Computed values

## TiGe (No. 63)
r²SCAN results
plasma energy ħω_p: 2.8 eV
Fermi velocity vF (rms): 0.33 ×10⁶ m/s
ω_log: 20 meV
α²F(ω)/ω-weighted RMS phonon energy: 24 meV
Eliashberg function moment 2∫ω α²F(ω) dω: 180 meV²
phonon energy ħω where cumulative λ(ω) reaches λ/2: 20 meV

## LaHfTaO6 (No. 163), calculated at 600 K
r²SCAN results
lattice thermal conductivity: 2.5 W/m·K
lattice thermal conductivity without isotope scattering: 2.5 W/m·K
κL at 100 nm grain size: 2.2 W/m·K
phononic thermal diffusivity: 0.93 mm²/s
constant-volume volumetric heat capacity ρc_v: 2.69 MJ/(m³ K)
heat-capacity-weighted anharmonic linewidth (% of frequency): 5.2